Computed values

formula, system, functional, remark, specific resistance added to the clean boundary's [fΩ m²], specific resistance [fΩ m²], mean electron reflection probability (incident from the (3 -4 0) grain) [%], mean electron reflection probability (incident from the (2 -11 10) grain) [%], Landauer conductance per area [×10¹⁵ S/m²]
"asymmetric coincidence-site-lattice GB in bcc W, Σ = 75, 52.2°, (3 -4 0)/(2 -11 10), with C interstitial", "135 sites prescreened with a machine-learned potential, this one at rank 2 from the most stable, 0.66 solute atoms per square nanometre", PBEsol + Landauer transport, the same calculation in r2SCAN missed its lab check on pure metals' clean boundaries, -0.003, 1.47, 56.5, 57.1, 0.3856